Computed values

Crystal	Symmetry	experiment	Functional	Calculated band gap [eV]
lutetium phosphate (LuPO₄)	P6₂22	LuPO4 (I41/amd): band gap 8.27 eV (approximate)	G0W0 with spin-orbit coupling	8.44